Calculated properties

Task: estimate the r²SCAN result for monoclinic Ag3Cu2Zn4 (space group C2/m, monoclinic).
Answer: reflectivity (450 nm) 51 %, reflectivity (550 nm) 71 %, reflectivity (633 nm) 86 % and reflectivity (650 nm) 87 %

Q: What does HSE06 give for Rb4PdP2S8 (space group P-1)?
A: The theoretical energy gap is 2.85 eV.

Task: estimate the r²SCAN result for Mn6Ga2CN (space group Fm-3m).
Answer: bulk elastic modulus 122 GPa

Q: What does r²SCAN give for LaPd (space group Cmcm)?
A: The Fermi-level DOS projected onto La 5d orbitals (per eV per La atom) is 0.91, the Fermi-level DOS projected onto La 4f orbitals (per eV per La atom) is 0.089 and the Fermi-level DOS projected onto Pd 4d orbitals (per eV per Pd atom) is 0.098.

Task: estimate the r²SCAN result for tetragonal AlMg2Y (space group P4/mmm, tetragonal).
Answer: L* 79, a* 0.00, CIELAB b* 0.00 and metric chroma C*ab 0.00

Q: What does r2SCAN+U give for cubic CeCl6Cs2Li (space group Fm-3m, cubic)?
A: The centre of gravity of the occupied Cl 3p states with respect to the top of the valence band is -3.03 eV.

Q: What does r2SCAN+rVV10 give for triclinic C12H10Cl2CuN2O5 (space group P-1, triclinic)?
A: The saturation magnetisation μ_0M_s is 0.036 T.

Task: estimate the r2SCAN+rVV10 result for monoclinic Ge2La6Se3Si (space group C2/m, monoclinic).
Answer: reflectance dip wavelength 550 nm and reflectivity at the dip 29 %